## indium selenide (InSe) [I4/mmm], (110) biaxial strain, ε = -3%
AM05 results
electronic DOS in a window of about ±0.2 eV centered on the Fermi energy: 0.116 states/eV per atom

## TaPd intermetallic [P4/nmm]
LDA+SOC results
electronic DOS in a window of about ±0.2 eV centered on the Fermi energy: 0.566 states/eV per atom
average Fermi velocity: 4.363 10⁵ m/s
VRH shear modulus G: 69.89 GPa
VRH Young's modulus: 191.2 GPa
C11: 285.0 GPa
C12: 256.1 GPa